PBE run on W2Se3O, sheet finished: hole effective mass (harmonic mean over directions) = 2.651 mₑ
PBEsol run on Na2SiMoO6 (space group R-3, rhombohedral) (remark: doubtful) finished: hole effective mass (harmonic mean over directions) = 1.722 mₑ
mBJ run on AlScLa2O6 (space group C2/m, monoclinic) finished: hole effective mass (harmonic mean over directions) = 1.624 mₑ
r²SCAN run on TaPb2BiO6 (space group Pmm2, orthorhombic) (remark: doubtful) finished: hole effective mass (harmonic mean over directions) = 1.526 mₑ
PBE run on GaInO3 (space group Cm, monoclinic), +1.5% shear strain between [010] and [100] (remark: doubtful) finished: hole effective mass (harmonic mean over directions) = 2.646 mₑ
PBEsol run on LaYAl2O6 (space group Imm2) (remark: doubtful) finished: hole effective mass (harmonic mean over directions) = 0.999 mₑ
PBE run on ordered Hf0.4Zr0.6O2 (space group I4/mmm, tetragonal) (remark: doubtful) finished: hole effective mass (harmonic mean over directions) = 0.741 mₑ
r²SCAN run on alpha-PbO2-type SnO2 (space group Pbcn, orthorhombic), at 6 GPa (remark: doubtful) finished: hole effective mass (harmonic mean over directions) = 1.621 mₑ
WC run on HgZn3S4 (space group P3m1) finished: hole effective mass (harmonic mean over directions) = 0.494 mₑ
PBEsol run on matlockite PbFCl (remark: doubtful) finished: hole effective mass (harmonic mean over directions) = 0.907 mₑ
GLLB-SC run on HgCd2MgTe4 (space group Cm, monoclinic) finished: hole effective mass (harmonic mean over directions) = 0.232 mₑ
r²SCAN run on YGa3N4 (space group Cm, monoclinic) finished: hole effective mass (harmonic mean over directions) = 1.641 mₑ
r²SCAN run on InGa2N3 (space group R3, rhombohedral), +1.6% uniaxial strain along [0001], other dimensions held finished: hole effective mass (harmonic mean over directions) = 0.317 mₑ, strain energy = 3.157 meV per atom, uniaxial normal stress (compression negative) = 5.125 GPa
PBE+D3(BJ) run on Mg2PBr (space group R3m, rhombohedral) (remark: doubtful) finished: hole effective mass (harmonic mean over directions) = 0.396 mₑ
PBE run on AlIn5P6 (space group P-4m2, tetragonal), +2.4% uniaxial strain along [001], other dimensions held finished: hole effective mass (harmonic mean over directions) = 0.128 mₑ, strain energy = 4.131 meV per atom, uniaxial normal stress (compression negative) = 2.160 GPa
PBE run on InBN2 (space group R3m, rhombohedral) finished: hole effective mass (harmonic mean over directions) = 0.346 mₑ